Simulation summary

Compound & Symmetry & experiment & Theory & Remark & Formation enthalpy [eV atom⁻¹] \\
\hline
Ir1 Nb1 O6 Pb2 & Fm$\bar{3}$m, #225 & - & HSE06 & - & -1.58 \\
Al6 Pt1 Ru5 & Cmmm, #65 & - & PBEsol & - & -0.74 \\
Ti4CoZn3 & P4/mmm & - & PET-OMat-S (machine-learned potential) & - & -0.24 \\
Cu6 Rh1 & R$\bar{3}$m, #166 & - & BEEF-vdW & - & 0.03 \\
Ba2 Cd1 O3 & Pnma, #62 & - & LDA & doubtful: it includes the strain energy of another functional's geometry & -2.31 \\
Mg3 Mo1 O6 & C2/m, #12 & - & PBEsol & - & -2.46 \\
Cu4 Pt5 Rh1 & P4/mmm, #123 & - & MACE-MPA-0 (machine-learned potential) & - & -0.11 \\
As1 H1 Mg1 Ra1 & P3m1, #156 & - & r2SCAN & - & -0.92 \\
Re1 S8 Ti1 V2 & Pm, #6 & - & r2SCAN+D3(BJ) & doubtful: a missing or small moment may come from starting with too little spin, or none & -1.10 \\
B2 Mn1 & R$\bar{3}$m, #166 & B2 Mn1 (hexagonal, P6/mmm): formation enthalpy -94.1 kJ/mol (298.15 K) & r2SCAN & - & -0.17 \\
As2 Ga6 P1 Sb3 & P1, #1 & - & r2SCAN & - & -0.30 \\
Al4 Cu1 Ir2 & R$\bar{3}$m, #166 & - & optB88-vdW & doubtful: it includes the strain energy of another functional's geometry & -0.76 \\
Ba2 C2 I1 & C2/c, #15 & - & SevenNet-0 (machine-learned potential) & doubtful: it relaxed to a cell whose proportions differ from the given one's by over 8% & -0.84 \\
Al2 As5 Ga1 In3 P1 & Cm, #8 & - & LAK & - & -0.50 \\
W2Mo3Ni & Pmmm & - & PBEsol & - & 0.32 \\
ordered GaP$_{0.5}$As$_{0.5}$ & P$\bar{3}$m1, #164 & - & PBEsol & - & -0.02 \\